Computed values

Formula & Space group & System & Theory & Remark & Result \\
\hline
Ti2As & P31m & Zr substituting for Ti (12-fold site), 1 in 18 & r²SCAN & - & cell length a 6.851 Å; lattice constant c 3.600 Å; average distance from the dopant site to its 12 nearest neighbors 2.903 Å; volumetric strain based on volume per atom 1.703 % \\
TaMoIr$_{3}$Co$_{3}$ & #38 & - & r²SCAN & doubtful: the cells may be in different spin or electronic states, so their differences needn't come from the stated change & cell length a 4.277 Å; cell parameter along the b axis 5.395 Å; lattice constant c 9.171 Å; theoretical density 16.17 g/cc; ⟨d$_{NN}$⟩ 2.560 Å; average nearest-neighbor distance around Mo (CN = 12) 2.663 Å \\
AgIn$_{3}$ & #187 & - & r²SCAN & - & cell length a 3.259 Å; lattice constant c 10.29 Å; theoretical density 7.933 g/cc; ⟨d$_{NN}$⟩ 3.062 Å; closest atom–atom distance 2.996 Å \\
Ca$_{3}$Y$_{3}$AgS$_{8}$ & #166 & - & HSE & - & cell length a 7.881 Å; lattice constant c 19.49 Å \\